First-principles data

[PET-MAD-S 1.6 (machine-learned potential)] Ga₄PBi₃ (#215): energy of formation = -0.07 eV per atom